DD-RSH-CAM predicts that Sr2Ca2Sb2S (space group I4/mmm, No. 139) has a calculated energy gap of 1.5 eV.